Simulation summary

Calculations on the W-Lu pair (W_Hf–Lu_Hf) in monoclinic HfO2 (P2_1/c) (charge -1, spin 1, about C1 symmetry, nucleus: O with 2 Hf at 2.04 to 2.10 Å and 1 W at 2.07 Å, 2.07 Å from the atom with the most spin) with hybrid DFT (HSE06) yield a ¹⁷O A_iso of 2.40 MHz, a ¹⁷O dipolar hyperfine coupling T (A∥ = a_iso + 2T) of -2.85 MHz, a CQ(¹⁷O) of -2.95 MHz, an electric field gradient asymmetry parameter of 0.41, an integrated spin magnetization in the atom's Voronoi volume of 0.081 electrons and an integrated s spin density inside the atomic PAW sphere of -0.001 electrons.
Calculations on the La-Ge pair (La_Al–Ge_Al) in α-Al2O3 (R-3c) (charge 0, spin 1/2, about C1 symmetry, nucleus: O with 3 Al at 1.87 to 2.00 Å and 1 Ge at 2.15 Å, 2.15 Å from the atom with the most spin) with PBEsol on HSE06 geometries (remark: this charge is never the stable one) yield a ¹⁷O A_iso of -42.9 MHz, a ¹⁷O dipolar hyperfine coupling T (A∥ = a_iso + 2T) of -9.01 MHz, a CQ(¹⁷O) of 2.09 MHz and an integrated spin magnetization in the atom's Voronoi volume of 0.058 electrons.